conversion of adsorbed Ir(acac)(CO)$_{2}$ into Ir(CH$_{3}$C(O)CC(CH$_{3}$)O)(CO)$_{2}$* and H* on Ir(111) pre-covered with 7.4 O atoms nm⁻², 1.61 nm² cell, acac: acetylacetonate by harmonic transition-state theory on rev-vdW-DF2 (remark: this method missed its lab check on clean surfaces' barriers; the barrier may be far too high, as the path may not begin at the reactant's lowest pose; may be too fast, as any rise to the separated fragments isn't counted) => log₁₀ of the forward rate constant k$_{f}$ (s⁻¹) at 200 °C -3.1, log₁₀ of the forward rate constant k$_{f}$ (s⁻¹) at 300 °C -0.4, log₁₀ of the forward rate constant k$_{f}$ (s⁻¹) at 400 °C 1.5
HCOOH* → COOH* + H* on Mo(110) precovered with 4.5 N(CH$_{3}$)$_{2}$/nm², supercell area of 1.12 nm² by harmonic transition-state theory on r²SCAN+rVV10//rev-vdW-DF2 (remark: the same calculation in rev-vdW-DF2 missed its lab check on clean surfaces' barriers; the layer rearranges into a higher form than its reference, and a lower one may exist) => log₁₀ of the forward rate constant k$_{f}$ (s⁻¹) at 200 °C 11.3, log₁₀ of the forward rate constant k$_{f}$ (s⁻¹) at 300 °C 11.6, log₁₀ of the forward rate constant k$_{f}$ (s⁻¹) at 400 °C 11.8, log10 k$_{b}$ (s⁻¹ per site, unit coverages) at 300 °C 4.0